Simulation summary

Yb₂MgS₄ (Fd3̄m, No. 227) by r²SCAN+rVV10 (remark: the magnetic order is undecided) => net magnetic moment 0.00 μB per atom